Simulation summary

## wurtzite zinc(II) oxide, Pt interstitial defect, lowest-energy state along the hop path
GGA-PBEsol results
remark: a rival form or path lies close; the supercell may bias an open shell's anisotropy; not checked against measurements
minimum principal component of the elastic dipole tensor, charge state +1, Fermi level at the valence band maximum (positive for expansion): 16.6 eV
middle of the three eigenvalues of the elastic dipole P, charge state q = +1, Fermi level pinned at the VBM, P > 0 for expansion: 17.4 eV
largest principal value of the elastic dipole tensor in charge state +1 with the Fermi level at the VBM (positive for lattice expansion): 24.8 eV

## InGaZnO4 in the R3m structure with 25% Ge occupancy of the Zn positions (dopant density 3.1×10²¹ cm⁻³), separate Ga and Zn layers, neutral dopants (periodic supercell), pristine r2SCAN lattice, site symmetry Cs
r²SCAN results
remark: not checked against measurements; the host is distorted throughout the cell
⟨dNN⟩ around Ge: 2.142 angstrom
minimum nearest-neighbor bond length d_min of Ge: 1.906 angstrom
length of the longest bond between germanium and its nearest neighbours: 2.811 angstrom
Ge displacement from the substitutional site: 0.24 angstrom
⟨dNN⟩ of the replaced atom in the pure host: 1.987 angstrom
average linear lattice strain if the cell were allowed to relax: 0.271 %

## HfZrO4 (HZO) (Pc, #7), Zn replacing Hf, spin state with total moment 1 μB for defect charge -1 and 0 μB for defect charge -2
HSE results
remark: one charge is never the lowest (negative U)
(−/2−) CTL above the VBM: 1.03 eV
(−/2−) CTL below the CBM: 4.59 eV

## solid Zr(C15H28N3)(NMe2)3 (C15H28N3 has SMILES CN(C)C(=NC1CCCCC1)[N-]C1CCCCC1), hypothetical P21/c molecular crystal with 4 formula units in the primitive cell, packing taken from the Ti analog
rev-vdW-DF2 results
remark: this method missed its lab check on differences between like compounds; this functional's sublimation energies depend on the pseudopotentials
E_sub (no ZPE or thermal corrections): 145.6 kJ mol⁻¹
molar enthalpy of sublimation at T = 298 K, taken as the electronic sublimation energy minus 2RT: 140.6 kJ mol⁻¹
cohesive energy of the crystal relative to unrelaxed molecules: 152.9 kJ mol⁻¹
negative of the monomer deformation energy in the crystal (−E_def): -7.4 kJ mol⁻¹

## amorphous SiO2 of ordinary density, built by bond switching, one NO molecule, at one cell's bottleneck, in a ring of 7 Si and 7 O atoms, centred 2.37 Å from the nearest atom of the undisturbed glass, closest contact N to O 2.50 Å
r2SCAN+rVV10 results
remark: the glass is a bond-switching model; the search can miss sites where the gas takes an electron or reacts; one of the path's saddles is unconfirmed, so the barrier may be too low
hopping distance for the barrier crossing: 6.4 angstrom
largest net host-atom displacement for the hop across the barrier: 0.1 angstrom
single-hop migration barrier from the shallower site (coarser settings): 0.47 eV
migration energy Em for that individual jump from its deeper side, computed with coarser settings: 0.53 eV

## 4H-SiC(000-1) surface with every top C atom bearing one H, once 6.1 HCl/nm² have been adsorbed, removal of one surface atom as CCl4(g), periodic surface cell, 0.98 nm² in area
RPBE//r2SCAN+rVV10 results
remark: not checked against measurements; a rebuilt layer, which a real surface needn't reach; an upper bound; on the hexagonally stacked one of this polytype's two terraces
removal energy of the most easily removed site found, with surface species providing any ligands: 8.25 eV

## intermediate of the gas-phase silylation Ir(hfac)(CO)2 + SiH4 → Ir(SiH3)(CO)2 + Hhfac, singlet, whose only reacting bonds are the old Ir-O and the new Ir-Si; Hhfac: hexafluoroacetylacetone (enol), hfac: hexafluoroacetylacetonate
ωB97X-D3(BJ) results
H-O internuclear distance for the bond formed in going from reactants to products: 2.58 angstrom
Mayer bond order of the new H–O bond made by the reaction: 0.00

## amorphous Si3N4 with 4.3 NH2 and 4.3 NH per nm², C atom (in a molecule with no bond to the surface; bonded to 3 H and Si; one of 2 alike) of intact adsorbed SiMe2(NMe2)2, coverage 0.86 per nm²
r2SCAN ΔSCF on r2SCAN+rVV10 geometries results
remark: not checked against measurements; one small patch, and a learned potential made the glass; the surface is metastable, as it has a lower form
C 1s photoemission peak shift on the binding-energy scale, taking C coordinated to 3 H and one Si in vapor-phase SiMe2(NMe2)2 as zero: -0.57 eV
initial-state contribution to the C 1s core-level shift relative to C bonded to 3 H and Si in gas-phase SiMe2(NMe2)2: 0.16 eV
final-state contribution to the C 1s binding-energy shift relative to C bonded to 3 H and Si in gas-phase SiMe2(NMe2)2: -0.73 eV

## pristine molybdenum (110) substrate, Al atom (bonded to C, and to 3 Mo of the surface) of intact adsorbed AlHMe2, coverage = 0.89/nm2
PBEsol ΔSCF on r2SCAN+rVV10 geometries results
remark: not checked against measurements; partly dissociated, with a bond stretched by over 18%; at best metastable, as a reacted form is lower
core-level Al 2p3/2 binding-energy shift (relative to Al bonded to H and 2 C in gaseous AlHMe2, after adding the adsorbate-free surface's work function): -2.43 eV

## clean m-HfO2(-111), C atom (bonded to H and 2 C; one of 4 alike) of intact adsorbed MgCp2, coverage = 0.76/nm2
r2SCAN+rVV10 results
remark: partly dissociated, with a bond stretched by over 18%
C-H bond distance: 1.08 angstrom
shortest C–C bond: 1.41 angstrom
longest C–C bond length: 1.42 angstrom
vertical distance above the highest heavy atom of the adsorbate-free surface: 1.2 angstrom

## the aqueous cleavage of the Ge-Ge bond of Ge(GeH3)2(OH)-GeH3 (a cluster model of germanium) by F⁻ with NH4⁺, 3 further explicit waters, etchant at 1 mol/L, its parts already together, direct path with no adduct
ωB97M-V/C-PCM//B3LYP-D4 results
remark: this method missed its lab check; ωB97M-V's barriers for Ge and SiGe are far above those from measured etch rates
Gibbs free energy barrier at 25 °C (largest rise from the reactants or any preceding minimum): 129.5 kJ mol⁻¹
base-10 logarithm of the per-bond Eyring rate in s⁻¹ at 25 °C and a pre-associated etchant concentration of 1 mol L⁻¹: -9.9

## reaction NiCp(NO)* → Ni(cyclo[CCHCHCHCH])(NO)* + H* on Al/Ni-terminated NiAl(110) precovered with 22.4 Ni per nm², slab area 0.94 × 10⁻¹⁴ cm² per cell
r2SCAN+rVV10//rev-vdW-DF2 results
remark: the same calculation in rev-vdW-DF2 missed its lab check on clean surfaces' barriers; the surface itself rearranges; may include the slab's own magnetism; the layer rearranges into a higher form than its reference, and a lower one may exist
ETS − E(gas-phase reactant): -2.59 eV

## amorphous Al2O3 film on amorphous InGaZnO4, O atom (bonded to 2 Al at 1.77 to 1.79 Å and 1 In at 2.01 Å; bonded to the added In; 0.7 Å into the amorphous Al2O3 from the interface) at In on Al's site (charge 0; 1.4 Å into the amorphous Al2O3 from the interface) in a stack
r2SCAN ΔSCF on HSE06 geometries results
remark: atoms' shifts narrowly missed their lab check; one small model of the interface; includes a wider rearrangement of the stack; atoms move off their sites
O 1s chemical shift from the average binding energy in the bulk-like region of the amorphous Al2O3 in the absence of the defect: 0.04 eV

## amorphous gallium zinc oxide with an atomic Ga:Zn ratio of 5:1, Ga atom (bonded to 5 O; 3.56 Å from the defect) at interstitial H (charge +1; as a hydroxyl; nearest metals Ga at 2.3 Å, Ga at 2.8 Å, Ga at 2.9 Å, Zn at 2.9 Å and Ga at 3.1 Å)
HSE06 on r2SCAN geometries results
remark: such values missed their lab check; a learned potential made the glass
quadrupole interaction constant C_Q of the ⁷¹Ga nucleus: 25.5 MHz

## cubic lanthana, Ta interstitial defect
G0W0 from r2SCAN + r2SCAN relaxation energies results
remark: a lower state may be missing; spin-orbit coupling matters here, and is left out; less sure for a partly filled d or f shell; r2SCAN misplaces the host's 4f levels; a charge may not be stable; the host's gap may be too narrow; a doubtful quasiparticle; not converged with the cell's size; not checked against measurements
(0/−) CTL above the VBM: 4.69 eV

## Si (silicon) (P63/mmc, #194), hexagonal-diamond structure, in shear on (0001) along [1-100], other stresses relaxed
RPBE results
remark: the same calculation in r2SCAN missed its lab check
ideal shear strength (first maximum of the true stress): 8.70 GPa